Calculated properties

Sc2FePt, (110) film, about 11 Å thick, with Cu for the outermost Fe by GGA-PBEsol (remark: doubtful) → density of states within about 0.2 eV of the Fermi energy 0.442 states/eV per atom
triclinic Au3Ag2In2 (001) surface [P-1, triclinic], film thickness 13.2 Å by GGA-PBEsol (remark: doubtful) → density of states within about 0.2 eV of the Fermi energy 0.312 states/eV per atom
Sr3Pt8Zn [Cm], neutral Pt vacancy (site 1 of 4), 36-atom cell by SOGGA11 → density of states within about 0.4 eV of the Fermi energy 0.489 states/eV per atom
monoclinic Ga4TeS3 [Cm, monoclinic] by r2SCAN+D3(BJ) → hole effective mass (harmonic mean over directions) 0.440 mₑ
cubic TiVFeCo [F-43m, cubic], Zr_Ti, substitution level 1/8 by GGA-PBEsol → density of states within about 0.4 eV of the Fermi energy 1.094 states/eV per atom, spin polarization around the Fermi energy 36.29 %, total spin magnetic moment of the cell 13.92 Bohr magnetons, largest single-site spin moment (m_max) 1.024 Bohr magnetons
tetragonal YTiGe (100) surface [I4/mmm, tetragonal], film thickness 6.0 Å by HSE12 → E_vac − EF 3.72 eV
rhombohedral Sr3Sc4O9 [R3, rhombohedral] by HSE → calculated maximum gap around the Fermi energy 5.085 eV, calculated ε(lowest unoccupied) − ε(highest occupied) 5.085 eV
monoclinic TiCoNi4Al4 [Cm, monoclinic] by GGA-PBEsol → V/N 11.9 Å^3/atom